Task: estimate the optB88-vdW//rev-vdW-DF2 result for the reaction Rh(EtCp)(cod)* → Rh(cyclo[CH2CH2CHCHCH2CHCHCH])(EtCp)* + H* on Rh(111) precovered with 5.7 NH per nm² (1.57 nm² cell, cod: 1,5-cyclooctadiene) (remark: the same calculation in rev-vdW-DF2 missed its lab check on clean surfaces' barriers; any barrier to entering the layer is left out).
Answer: Ea,app (from the gas-phase reactant) -0.01 eV

Task: estimate the r2SCAN+rVV10//rev-vdW-DF2 result for the reaction AlCl2F* → AlCl2* + F* on Al/Ir-terminated IrAl(110) precovered with 11.7 F per nm² (1.02 nm² cell) (remark: the same calculation in rev-vdW-DF2 missed its lab check on clean surfaces' barriers; the layer has a lower arrangement that the search missed; the surface itself rearranges; the layer rearranges into a higher form than its reference, and a lower one may exist; may include a further rebuilding of the surface; any barrier to entering the layer is left out; only an estimate, as no saddle converged).
Answer: Ea,app (from the gas-phase reactant) -0.57 eV